Computed values

Within r2SCAN, YAu6 (R-3, #148) is found to have a heat of formation of -0.42 eV per atom.

Within r2SCAN+rVV10 with independent particles and r2SCAN+rVV10's gap, at long wavelengths, SbSeI (Pnma, #62) is found to have a static birefringence Δn (IPA) of 0.629 and a zero-frequency IPA refractive index n(0) of 3.37.

LiBeF3 (C2/c) was studied in r2SCAN+rVV10, where its heat of formation equals -3.41 eV per atom. Measurements on LiBeF3 (phase not stated) find a formation enthalpy of -394.8 kcal/mol (298 K).

ThIrAl (P-62m) was studied in isotropic Eliashberg theory in r2SCAN, where its superconducting transition temperature from isotropic Eliashberg theory equals 0.2 K.

Au2AgIn (Pmmn, #59) was studied in r2SCAN, where its magnetic moment per atom equals 0.00 μB/atom.

K3S2 (Immm, #71) was studied in the Bethe-Salpeter equation (on r2SCAN's bands), where its lowest singlet exciton binding energy from the Bethe–Salpeter equation equals 1.939 eV, its energy offset ΔE of the lowest optically bright exciton from the lowest singlet state equals 1394 meV, its splitting between the lowest singlet and the first non-dark singlet equals 49 meV, its total oscillator strength of the lowest bright exciton equals 0.54 per nm³, its oscillator strength of the first bright exciton along its strongest polarization direction equals 1.6 per nm³ and its ΔEST equals 672.0 meV.

Within r2SCAN, Na4Ba3SrH12 (Pm, #6) (remark: without LO-TO splitting) is found to have a highest optical phonon frequency at Γ of 1051 cm-1.

K3NaH4 (R-3m, #166) was studied in r2SCAN+rVV10, where its magnetic moment per atom equals 0.00 μB/atom.

Pt3CdGa2 (P6/mmm, #191) was studied in r2SCAN, where its line resistivity at 8 nm linewidth and 300 K (square cross-section, r2SCAN) equals 8.9 micro-ohm cm.

MoO3·2H2O (P2_1, #4) was studied in r2SCAN+rVV10, where its ρ_calc equals 3.24 g/cm^3, its ΔE vs. competing phases equals 9 meV per atom and its cohesive energy Ec equals 4.43 eV per atom. In experiments on H2MoO4(H2O) (P21/c), the density is 3.1 g/cm³ (298 K).

CaIrGe2 (Immm) was studied in r2SCAN, where its heat of formation equals -0.65 eV per atom.

perovskite ErRhO3 was studied in r2SCAN, where its ρ_calc equals 9.48 g/cm^3 and its ΔE vs. competing phases equals -49 meV per atom.

Within optB86b-vdW, Ta2Se (P4/nmm, #129) is found to have a ρ_calc of 12.91 g/cm^3 and a density of states at the Fermi level of 0.686 per eV per atom.

Within r2SCAN+rVV10, Nd2SbTe3 (P4_2/nmc, #137) is found to have a ρ_calc of 7.28 g/cm^3, a ΔE vs. competing phases of 4 meV per atom and a density of states at the Fermi level of 0.14 per eV per atom.

Within r2SCAN+rVV10, KAuBr2 (I-42m, #121) is found to have a calculated bandgap of 2.34 eV.

LaO(IO3) (P21/c) was studied in r2SCAN+rVV10, where its heat of formation equals -1.88 eV per atom.